Computed values

1. Nb8N (space group P42/mnm, no. 136): r2SCAN+SOC mean density of states in a window of roughly ±0.4 eV centred on EF 0.859 states/eV per atom
2. MnTe2 (space group Cmcm, no. 63), neutral Mn-on-Te antisite, simulation box of 24 atoms: DFT-LDA mean density of states in a window of roughly ±0.4 eV centred on EF 0.450 states/eV per atom, spin polarization ratio near the Fermi energy -5.85 %, net spin magnetization integrated over the cell 4.015 μ_B, largest local magnetic moment (spin contribution) 3.992 μ_B
3. Co2Ni3Al5 (space group P4/mmm, no. 123), neutral vacant Ni site (site 2 of 2), simulation box of 40 atoms: DFT (PBEsol) mean density of states in a window of roughly ±0.4 eV centred on EF 0.505 states/eV per atom
4. Ru7Ir5 (space group P3m1, no. 156), Pd incorporated on the Ru sublattice (site 3 of 7), 3.57% Pd doping: DFT (PBEsol) mean density of states in a window of roughly ±0.4 eV centred on EF 0.897 states/eV per atom
5. In5NAs3Sb (space group R3m, no. 160): DFT (PBEsol) mean density of states in a window of roughly ±0.4 eV centred on EF 0.106 states/eV per atom
6. NbSn5 (space group Pmma, no. 51), neutral interstitial O, simulation box of 24 atoms: HSE12s mean density of states in a window of roughly ±0.4 eV centred on EF 0.369 states/eV per atom
7. ordered Hf0.25Ti0.75MoC2 (space group P2/m, no. 10), neutral vacant C site (site 3 of 3), simulation box of 32 atoms: r2SCAN+SOC mean density of states in a window of roughly ±0.4 eV centred on EF 0.326 states/eV per atom
8. Ag5Al3 (space group I4mm): DFT (PBEsol) mean density of states in a window of roughly ±0.4 eV centred on EF 0.256 states/eV per atom